Computed values

According to HSE06 at r2SCAN's lattice, B on Mg's site next to F on O's site in MgO (Fm-3m) (charge +2, Cs symmetry) has an average distance between the defect B atom and 3 neighboring O atoms of 1.399 Å and an average distance between the defect F atom and 3 neighboring Mg atoms of 2.114 Å.